| formula | case | theory | ΔrH(298 K) [eV] |
|---|---|---|---|
| reaction Ru(C6H6)(chd)(g) + 31/3 O3(g) → Ru(s) + 12 CO2(g) + 7 H2O(g) | chd: 1,3-cyclohexadiene | CCSD(T) with measured sublimation enthalpies | -84.89 |